First-principles data

formula & system & functional & remark & ΔG of the reactant complex vs. separated reactants (25 °C) [kJ/mol] & relative Gibbs energy of TS1 (Si-F formation, 25 °C, separated reactants taken as zero) [kJ/mol] & Gibbs free energy of the first intermediate (adduct) relative to the separated reactants at 25 °C [kJ/mol] & ΔG of the second intermediate vs. separated reactants (bond broken, new group bound to the center, 25 °C) [kJ/mol] & ΔG(TS3) vs. separated reactants (Si–O formation, H transfer, 25 °C) [kJ/mol] & G_rel of the product complex (25 °C, reference: infinitely separated reactants) [kJ/mol] \\
\hline
aqueous Si-Si bond cleavage of SiF2-Si by HF2⁻ plus NH4⁺, ten-atom silicon cage capped with H, edge site, as on the (100) face (cluster model) & with 3 extra water molecules treated explicitly, 1 mol L⁻¹ preassembled etchant, via an associative pathway & PBE0-D3(BJ)/SMD//B3LYP-D4 & this method missed its lab check & 31.4 & 35.7 & 11.1 & 45.3 & 57.2 & -92.7 \\